Computed values

Within rev-vdW-DF2, Bi replacing Zr (8-fold site) in D88 Zr<sub>5</sub>Si<sub>3</sub> (3.33% Bi) is found to have a DOS within ~0.4 eV of E<sub>F</sub> of 0.574 states/eV per atom.

A neutral Hf vacancy (next to 3 C and 3 N) in ZrHfCN (P3m1, trigonal) (32-atom cell) was studied in GGA-PBEsol, where its DOS within ~0.4 eV of E<sub>F</sub> equals 0.332 states/eV per atom.

Within r²SCAN, a (11-20)-oriented film of LaTaSi<sub>3</sub> (lanthanum tantalum silicide) (about 9 Å thick (on the ordered crystal's own axes), with Ga for the outermost Si) is found to have a calculated bandgap of 0.00 eV.

Within r2SCAN-L, Pb substituting for As (5-fold site) in La2Pd4As3Te (C222) (1 in 9) is found to have a DOS within ~0.4 eV of E<sub>F</sub> of 0.451 states/eV per atom.